r2SCAN run on wurtzite-stannite Cu2HgSiSe4, tungsten replacing mercury, substituted fraction x = 1/4 finished: total magnetic moment per cell = 1.926 μ_B, largest single-site spin moment (m_max) = 1.051 μ_B
PBEsol run on Sr2PdO3 (001) surface [Immm], slab thickness = 12.7 Å finished: VBM depth below vacuum = 2.8 eV
r2SCAN run on MgInVCl6 (11-20) surface [P312], slab thickness = 12.6 Å finished: total magnetic moment per atom = 0.2 μ_B/atom
r2SCAN run on As2S2Se, zinc replacing arsenic (site 2 of 2) in a sheet, substituted fraction x = 1/8 finished: VBM depth below vacuum = 5.9 eV
PBEsol run on Pd2Ge [I4/mmm] finished: average DOS within approximately ±0.4 eV of the Fermi level = 0.348 states/eV per atom
PBEsol run on Mg5LaAg4 [P4/mmm], neutral silver vacancy defect (site 1 of 2), 40-atom supercell, referenced to the pure elements finished: ΔEf = 0.9 eV
r2SCAN run on Ca2Pd4InSn [P-3m1], neutral calcium on the tin site, 32-atom supercell, referenced to the pure elements finished: ΔEf = 0.7 eV
PET-MAD-S 1.6 (machine-learned potential) run on ZrNbV4Ir2 [Pm] finished: bulk modulus K = 184 GPa